DFT results

Task: estimate the PBEsol result for diffusion of interstitial Co in anatase (titanium(IV) oxide) (path: the lowest for long-range travel, charge +3) (remark: a rival form or path lies close; the supercell may bias an open shell's anisotropy; not checked against measurements).
Answer: dE_m/dε for in-plane biaxial strain, (001) plane (ε > 0 in tension) -11 meV/%, minimum strain derivative of the migration barrier over orientations, uniaxial stress along [100] (tensile strain positive) -29 meV/% and maximum strain derivative of the migration barrier over orientations, uniaxial stress along [100] (tensile strain positive) 19 meV/%

Q: What does HSE06 give for Mn migration by the interstitial mechanism in beta-Ga2O3 (C2/m) (path: the lowest for long-range travel along one line, charge +3) (remark: a rival form or path lies close; the supercell may bias an open shell's anisotropy; not checked against measurements)?
A: The dE_m/dε for in-plane biaxial strain, (001) plane (ε > 0 in tension) is -6 meV/% and the strain derivative of the migration barrier for uniaxial stress along [100] (tensile strain positive) is 15 meV/%.

Q: What does PBEsol give for Ru migration by the interstitial mechanism in HfO2 (Pca21) (path: the lowest for long-range travel along one line, charge +1) (remark: a rival form or path lies close; the supercell may bias an open shell's anisotropy; not checked against measurements)?
A: The dE_m/dε for in-plane biaxial strain, (001) plane (ε > 0 in tension) is -56 meV/% and the strain derivative of the migration barrier for uniaxial stress along [100] (tensile strain positive) is -26 meV/%.

Task: estimate the PBEsol result for Fe migration by the vacancy mechanism in hexagonal La2O3 (P-3m1) (path: the lowest for long-range travel within one plane, on La's site, paired with a vacancy of La, charge -3) (remark: a rival form or path lies close; the supercell may bias an open shell's anisotropy; not checked against measurements).
Answer: dE_m/dε for in-plane biaxial strain, (001) plane (ε > 0 in tension) 66 meV/%, minimum strain derivative of the migration barrier over orientations, uniaxial stress along [100] (tensile strain positive) -9 meV/% and maximum strain derivative of the migration barrier over orientations, uniaxial stress along [100] (tensile strain positive) 32 meV/%